Compound, Symmetry, System, Functional, Remark, top zone-centre optical mode [cm^-1]
Sc6Tl2InS3, C2/m, -, MACE-MPA-0 (machine-learned potential), without LO-TO splitting, 332
Ni₂Sc₂Sn, "Immm, orthorhombic", -, GGA-PBEsol, without LO-TO splitting, 260
BrPZn₂, "I4̄2d, tetragonal", -1% strain applied along the [001] axis, r²SCAN, without LO-TO splitting, 413
InSr₄Zn, "P4/mmm, tetragonal", -, HSE12s, without LO-TO splitting, 113
AsIn₂PSr₂, "P6̄m2, hexagonal", in the Sr₂Au₂PAs lattice, PET-OMat-S (machine-learned potential), without LO-TO splitting, 274
AgGaTe2, I-42d, -3% biaxial strain in the (110) plane, PET-OMat-S (machine-learned potential), without LO-TO splitting, 201
CrB2, R-3m, -, MACE-MPA-0 (machine-learned potential), without LO-TO splitting, 995
Pb₄S₃Se₂Zn, "R3m, rhombohedral", -, GGA-PBEsol, without LO-TO splitting, 236
Cd2Si2PSbAs2, C2, -1% uniaxial strain along [010], HSE, without LO-TO splitting, 459
Ca₂F₆Sr, "P3̄1m, trigonal", (0001) plane strained biaxially by +0.8%, GGA-PBEsol, without LO-TO splitting, 385
Al₃GaO₆, "Pc, monoclinic", -2% strain applied along the [010] axis, r²SCAN, without LO-TO splitting, 825
Mg₄S₄SeTeZn₂, "Cm, monoclinic", -, r²SCAN, without LO-TO splitting, 352